DFT results

Calculations on C-face 3C-SiC(111) with a 1:1:1 mixed CN/F/P termination with DFT-HSE06 yield an ionization energy of 9.96 eV and an electron affinity (EA) of 7.74 eV.